Computed values

[r²SCAN+U] sodium tetratungstate in I4/mmm: calculated energy gap = 1.11 eV [experimental value: Na2W4O13 (P-1): band gap = 3.1 eV]
[r2SCAN meta-GGA] Cr₂GdGeSi in I4mm: crystallographic density Dx = 6.78 g/cm3, decomposition energy (negative if stable) = -36 meV atom⁻¹, E_coh = 4.43 eV/atom, DOS(EF) = 0.44 per eV per atom
[HSE06 hybrid DFT] NiAs-type barium oxide in P6₃/mmc: calculated energy gap = 3.81 eV [experimental value: BaO (NaCl structure, Fm-3m): band gap = 3.98 eV (2 K, direct, at X)]
[r2SCAN meta-GGA] TaZrB₄ in P6/mmm: shear modulus of elasticity = 229 GPa, modulus of elasticity in tension = 539 GPa
[r²SCAN+U] Ni4MnO5 in R-3m: crystallographic density Dx = 6.48 g/cm3, decomposition energy (negative if stable) = 7 meV atom⁻¹
[GGA-PBE] Nd₅As₂Te in I4/mcm: volume per atom = 28.1 Å³ per atom
[HSE06 hybrid DFT] TaAcRa₂O₆ in Fm3̄m: magnetization M = 0.00 μB per atom
[r2SCAN meta-GGA] Cu₃Sr₂ in R3̄m: ΔHf = 0.05 eV/atom
[r2SCAN meta-GGA] GdTi6Sn4 in R-3m: ΔHf = -0.49 eV/atom
[r²SCAN+rVV10] Bi₂CuLi₅ in I4̄2d: ΔHf = -0.46 eV/atom
[a test of r²SCAN+U+rVV10's magnetic order (no splitting calculated)] Co2CrBr6 in Pc: average altermagnetic splitting ⟨ΔE⟩ from HSE06 = 0.000 eV
[GGA-PBE] iron oxybromide in I2₁2₁2₁: magnetization M = 0.00 μB per atom
[r²SCAN+D4] NH₂Se₂Br₂ in P1̄: crystallographic density Dx = 3.76 g/cm3, decomposition energy (negative if stable) = 185 meV atom⁻¹
[r2SCAN meta-GGA] V₂CaO₄ in P2₁/m: calculated energy gap = 0.61 eV [experimental value: V2CaO4 (calcium ferrite type, Pnma): optical gap = 0.07 eV (polycrystal, onset of interband conductivity, optical conductivity)]
[r2SCAN meta-GGA] Au₂Cu₄O₇ in C2: ΔHf = -0.50 eV/atom
[r²SCAN+U, with Eu²⁺ and U = 5 eV] EuSrS₂ in R3̄m: band gap calculated using r²SCAN+U with explicit 4f electrons = 1.36 eV
[r2SCAN meta-GGA] Hg₂Na₁₀O₇ in Fmm2: volume per atom = 16.3 Å³ per atom
[r2SCAN meta-GGA] IrRu₃Mg₂Si₂ in P4̄m2: shear modulus of elasticity = 101 GPa, modulus of elasticity in tension = 262 GPa
[HSE06 hybrid DFT] cobalt(II,III) oxide in P2/m: Eg (HSE06) = 3.00 eV
[HSE06 hybrid DFT] HfSr₂BaB₂O₈ in P3̄m1: calculated energy gap = 5.31 eV
[r²SCAN+U] Rh₂PtCoO₆ in R3 (remark: the magnetic order is undecided): maximum magnetic moment on an individual atom = 2.55 μ_B, μ0M = 0.00 T, FM stabilisation energy against the most favourable competing order = 0.0 meV per magnetic atom
[r²SCAN+rVV10] silver nitrate in I4̄: ΔHf = -0.30 eV/atom [experimental value: AgNO3 (Pbca): formation enthalpy = -29.4 kcal/mol, or -0.255 eV/atom (291 K)]
[the learned potential PET-MAD, at its own relaxed structure and not DFT's] TiThPO in P4/nmm: volume V after geometry optimisation with a machine-learned force field = 17.09 Å³ per atom, E_f (MLIP energies, MLIP-relaxed geometries) = -2.357 eV/atom, formation energy with respect to competing phases, with relaxations and energies from the same ML interatomic potential = 78 meV atom⁻¹
[r2SCAN meta-GGA] BeCu₄Ti in R3m: calculated energy gap = 0.00 eV